Calculated properties

RbKPdTeO₅ [Pmmn, no. 59] was studied in DD-RSH-CAM, where its calculated DD-RSH-CAM band gap equals 5.42 eV.
ScTiCN [R3m, no. 160] was studied in r2SCAN, where its bulk modulus K equals 229 GPa.
the K₃Sc₇Zr₃Se₁₅ (001) surface [Cm, no. 8] was studied in PBEsol, where its surface energy per unit area equals 0.30 J m⁻².
NiPd₃Pt₂ [P4/mmm, no. 123] was studied in r2SCAN, where its shear modulus μ equals 76 GPa and its elastic modulus (E) equals 204 GPa.